| Formula | System | Method | Remark | O–Si bond length [Å] | Bond length between surface O and adsorbate Si [Å] |
|---|---|---|---|---|---|
| dehydrated amorphous SiO₂ with strained, exposed Si sites and 1.4 free OH/nm² | surface O atom (bonded to Si, and to Si of the adsorbate; 0.8 Å below the adsorbate-free surface's top heavy atom) beside reacted SiH2I2 (split into HI2Si (on O) and H (on Si)), coverage 0.69 per nm² | r2SCAN+rVV10 | one small patch, and a learned potential made the glass; the surface is metastable, as it has a lower form; other products may be lower | 1.63 | 1.63 |